polar Pca2₁ ZrO<sub>2</sub> with cation-site fractions of 3.12% Ga and 3.12% V, zero external stress, random alloy modelled by one Zr<sub>30</sub>GaVO<sub>64</sub> SQS | HSE06 | orientationally averaged static dielectric constant, clamped cell 28.0 | ε<sub>11</sub>^S (static, a = long axis) 22.0 | static dielectric tensor component ε<sub>22</sub> at constant strain 30.3 | ε<sub>33</sub>^S (static, polar axis c) 31.9
Tb-substituted m-phase Hf<sub>0.5</sub>Zr<sub>0.5</sub>O<sub>2</sub> (P21/c) with a Tb cation fraction of 18.8% and a compensating O-vacancy fraction of 4.69%, zero external stress, random alloy modelled by one Hf<sub>13</sub>Zr<sub>13</sub>Tb<sub>6</sub>O<sub>61</sub> SQS | LDA | orientationally averaged static dielectric constant, clamped cell 17.7 | ε<sub>min</sub>^S (static, smallest principal value) 15.7 | middle eigenvalue of the static dielectric tensor at fixed strain 18.2 | highest principal static k value at fixed strain 19.3
silicon-doped tetragonal-phase Hf<sub>0.25</sub>Zr<sub>0.75</sub>O<sub>2</sub> (P42/nmc), doping level 3.12% of cation sites, zero external stress, random alloy modelled by one Zr<sub>24</sub>Hf<sub>7</sub>SiO<sub>64</sub> SQS | r²SCAN (remark: the same calculation in r2SCAN+rVV10 missed its lab check; the tetragonal cell is distorted, and is tetragonal only on average) | orientationally averaged static dielectric constant, clamped cell 43.6 | ε<sub>min</sub>^S (static, smallest principal value) 18.6 | middle eigenvalue of the static dielectric tensor at fixed strain 49.1 | highest principal static k value at fixed strain 63.1
perovskite phase of NaTaO<sub>3</sub>, epitaxial (110) film, in-plane biaxial strain of -2%, orthorhombic Pnma, pseudocubic a ≤ b, monodomain, 0 K, strain held fixed | r²SCAN+rVV10 with PBEsol's Born charges and ε∞ (remark: this method missed its lab check; its force constants are noisier than usual; the soft mode is very sensitive to the pseudopotentials) | mean static relative permittivity 98.9 | static dielectric constant perpendicular to the film 151 | static relative permittivity along the a axis 122 | static dielectric tensor component ε<sub>bb</sub> 122 | c-axis static dielectric constant 52.9
P21/c monoclinic phase of Hf<sub>0.5</sub>Zr<sub>0.5</sub>O<sub>2</sub> with Si dopants on 3.12% of cation sites and Ce co-dopants on 3.12%, zero external stress, random alloy modelled by one Hf<sub>15</sub>Zr<sub>15</sub>SiCeO<sub>64</sub> SQS | PBEsol | orientationally averaged static dielectric constant, clamped cell 19.3 | ε<sub>min</sub>^S (static, smallest principal value) 16.4 | middle eigenvalue of the static dielectric tensor at fixed strain 19.7 | highest principal static k value at fixed strain 22.0
perovskite phase of KNbO<sub>3</sub>, (111) film, in-plane biaxial strain of 0%, s.g. Cm, pseudocubic lattice vectors a ≤ b ≤ c, one domain, T = 0 K, at fixed strain | r²SCAN+rVV10 with PBEsol's Born charges and ε∞ (remark: this method missed its lab check; functionals give different space groups; the cell is polar, so this may be a frozen ferroelectric's response) | mean static relative permittivity 43.1 | static dielectric constant perpendicular to the film 48.9 | static relative permittivity along the a axis 50.4 | static dielectric tensor component ε<sub>bb</sub> 39.4 | c-axis static dielectric constant 39.4
RP-type layered perovskite Ba<sub>4</sub>Hf<sub>3</sub>O<sub>10</sub>, (001) film at +2% biaxial strain, space group Cmce, the ideal Ruddlesden-Popper cell's axes a ≤ b, single domain at 0 K and fixed strain | LDA (remark: not checked against measurements; functionals give different space groups) | mean static relative permittivity 53.7 | static dielectric constant perpendicular to the film 22.2 | static relative permittivity along the a axis 69.5 | static dielectric tensor component ε<sub>bb</sub> 69.5 | c-axis static dielectric constant 22.2
P21/c monoclinic phase of HfO<sub>2</sub> with Sc dopants on 6.25% of cation sites and Mo co-dopants on 3.12%, zero external stress, random alloy modelled by one Hf<sub>29</sub>Sc<sub>2</sub>MoO<sub>64</sub> SQS | HSE06 | orientationally averaged static dielectric constant, clamped cell 17.8 | ε<sub>min</sub>^S (static, smallest principal value) 14.6 | middle eigenvalue of the static dielectric tensor at fixed strain 18.3 | highest principal static k value at fixed strain 20.5